the reactant complex of the gas-phase protolysis Zr(CH3O)2Cl2 + CH3OH → Zr(CH3O)3Cl + HCl, singlet by PW6B95-D3(BJ)//ωB97X-D3(BJ) (remark: not checked against measurements) => relative enthalpy at 298 K (vs. separated reactants) -61.8 kJ/mol
encounter complex for gas-phase conversion of InCl3 and BBr3 into InBrCl2 and BBr2Cl by ligand exchange, singlet by PBE0-D3(BJ)//ωB97X-D3(BJ) (remark: not checked against measurements) => relative enthalpy at 298 K (vs. separated reactants) -32.0 kJ/mol
reactant complex of the gas-phase abstraction Ti(N(CH3)2)3Cp + CH3 → Ti(CH3NCH2)(N(CH3)2)2Cp + CH4, doublet by ωB97M-V//ωB97X-D3(BJ) (remark: not checked against measurements) => relative enthalpy at 298 K (vs. separated reactants) -8.9 kJ/mol
reactant complex (RC) of the oxidative addition NiCl2(g) + CH3CH2I(g) → Ni(C2H5)Cl2I(g), triplet by r²SCAN-D4//ωB97X-D3(BJ) (remark: not checked against measurements) => relative enthalpy at 298 K (vs. separated reactants) -71.6 kJ/mol
reactant complex of the gas-phase ligand exchange CuCl + Si(CH3)3(N(CH3)2) → Cu(N(CH3)2) + SiCl(CH3)3, singlet by PW6B95-D3(BJ)//ωB97X-D3(BJ) (remark: not checked against measurements) => relative enthalpy at 298 K (vs. separated reactants) -166.5 kJ/mol
post-reactive complex for RuHCl3 + SiH4 → RuH2Cl2 + SiH3Cl (ligand exchange, gas phase), singlet by PBE0-D3(BJ)//ωB97X-D3(BJ) (remark: not checked against measurements; a ground state's spin is unsure) => relative enthalpy at 298 K (vs. separated reactants) -144.3 kJ/mol
the product complex of the gas-phase protolysis Rh(Me-amd)(CO)2 + N2H4 → Rh(NH2NH)(CO)2 + HMe-amd, singlet; HMe-amd: N,N'-dimethylacetamidine, Me-amd: N,N'-dimethylacetamidinate by r²SCAN-D4//ωB97X-D3(BJ) (remark: not checked against measurements) => relative enthalpy at 298 K (vs. separated reactants) -32.9 kJ/mol
the product complex of the gas-phase ligand exchange Co(tmeda)Cl2 + Al(C2H5)3 → Co(tmeda)(C2H5)Cl + Al(C2H5)2Cl, quartet; tmeda: tetramethylethylenediamine by r²SCAN-D4//ωB97X-D3(BJ) (remark: not checked against measurements) => relative enthalpy at 298 K (vs. separated reactants) -103.2 kJ/mol
the product complex of the gas-phase protolysis Rh(hfac)(CO)2 + CH3CH(CH3)OH → Rh(CH3CH(CH3)O)(CO)2 + Hhfac, singlet; Hhfac: hexafluoroacetylacetone (enol), hfac: hexafluoroacetylacetonate by PBE0-D3(BJ)//ωB97X-D3(BJ) (remark: not checked against measurements) => relative enthalpy at 298 K (vs. separated reactants) 100.1 kJ/mol
intermediate in the gas-phase ligand metathesis TaHBr4 + BH3 → TaH2Br3 + BH2Br, singlet, with both the old and the new bonds by PW6B95-D3(BJ)//ωB97X-D3(BJ) (remark: not checked against measurements) => relative enthalpy at 298 K (vs. separated reactants) -85.0 kJ/mol
reactant complex of the gas-phase ligand exchange Ir(acac)(cod) + Al(CH3)3 → Ir(CH3)(cod) + Al(acac)(CH3)2, singlet; acac: acetylacetonate, cod: 1,5-cyclooctadiene by PBE0-D3(BJ)//ωB97X-D3(BJ) (remark: not checked against measurements) => relative enthalpy at 298 K (vs. separated reactants) -57.5 kJ/mol
reactant complex of the oxidative addition Rh(Me-amd)(CO)2 + HI → RhH(Me-amd)I(CO)2 in the gas phase, singlet; Me-amd: N,N'-dimethylacetamidinate by PBE0-D3(BJ)//ωB97X-D3(BJ) (remark: not checked against measurements) => relative enthalpy at 298 K (vs. separated reactants) -44.9 kJ/mol